Calculated properties

Au1 Ge2 Zr1 [P4/mmm], substitutional lithium impurity at the gold site (LiAu), sublattice concentration 1/8 | DFT-HSE06 | electronic DOS in a window of about ±0.4 eV centered on the Fermi energy: 0.332 states/eV per atom
Ga2 In4 La1 Pd1 [P4/mmm] | DFT-HSE06 | electronic DOS in a window of about ±0.4 eV centered on the Fermi energy: 0.245 states/eV per atom
Co1 Fe7 [I4/mmm] | r2SCAN+rVV10 | electronic DOS in a window of about ±0.4 eV centered on the Fermi energy: 0.619 states/eV per atom | spin polarization near the Fermi level: -54.39 % | largest single-site spin moment (m_max): 2.813 Bohr magnetons
Pt1 Se1 Te1 [P3m1], neutral tellurium-on-platinum antisite (TePt) (site 5 of 5), 45 atoms per supercell | rVV10 | electronic DOS in a window of about ±0.4 eV centered on the Fermi energy: 0.382 states/eV per atom
Ir2 Pd1 Y3 [Cmmm] | v2-sregTM | electronic DOS in a window of about ±0.4 eV centered on the Fermi energy: 0.463 states/eV per atom
Mn1 Si2 [I4/mmm] | DFT-PBEsol | electronic DOS in a window of about ±0.4 eV centered on the Fermi energy: 0.349 states/eV per atom | spin polarization near the Fermi level: 54.15 % | largest single-site spin moment (m_max): 0.994 Bohr magnetons | E_MAE (easy axis > 0): 0.009 meV per atom | K_u: 0.122 MJ/m³ | μ_orb of the most magnetic element: -0.002 Bohr magnetons
rhombohedral Sb [R-3m], substitutional gold (AuSb), sublattice concentration 1/32 | DFT-HSE06 | electronic DOS in a window of about ±0.4 eV centered on the Fermi energy: 0.233 states/eV per atom
Pt2 Se8 Sn1 V1 [P2/m] | DFT-r2SCAN | electronic DOS in a window of about ±0.4 eV centered on the Fermi energy: 0.340 states/eV per atom | spin polarization near the Fermi level: 41.13 % | largest single-site spin moment (m_max): 1.682 Bohr magnetons
TiWPt2Si4 [P4/mmm] | DFT-HSE06 | electronic DOS in a window of about ±0.4 eV centered on the Fermi energy: 0.366 states/eV per atom
Ir1 Pt3 Sb8 [R-3], neutral interstitial helium atom (He_i), 24 atoms per supercell | r2SCAN+SOC | electronic DOS in a window of about ±0.4 eV centered on the Fermi energy: 0.347 states/eV per atom
Ba1 Ga6 Pd1 [P4/mmm] | DFT-PBEsol | electronic DOS in a window of about ±0.4 eV centered on the Fermi energy: 0.317 states/eV per atom
Al4 Fe1 Ge2 Y2 [I4/mmm], neutral yttrium vacancy (VY), 36 atoms per supercell | DFT-HSE06 | electronic DOS in a window of about ±0.4 eV centered on the Fermi energy: 0.317 states/eV per atom
D024 TiPt3 | HSE12 | electronic DOS in a window of about ±0.4 eV centered on the Fermi energy: 0.177 states/eV per atom
Ag1 Au6 V1 [P4/mmm], neutral gold vacancy (Vac_Au) (next to 4 Ag and 8 Au), 32 atoms per supercell | DFT-PBEsol | electronic DOS in a window of about ±0.4 eV centered on the Fermi energy: 0.717 states/eV per atom | total spin moment per cell: 0.000 Bohr magnetons | largest single-site spin moment (m_max): 2.450 Bohr magnetons
N5 Ti2 V1 Zr2 [R-3m], substitutional tin impurity at the zirconium site (Sn_Zr), sublattice concentration 1/8 | DFT-PBEsol (remark: doubtful: the cells may differ in a second way, such as a distortion that only some of them made, so their differences needn't come from the stated change) | electronic DOS in a window of about ±0.4 eV centered on the Fermi energy: 0.449 states/eV per atom
Al9 Mo2 Pt1 [R3], substitutional zinc impurity at the aluminum site (ZnAl) (site 3 of 5), sublattice concentration 1/36 | r2SCAN+SOC | electronic DOS in a window of about ±0.4 eV centered on the Fermi energy: 0.384 states/eV per atom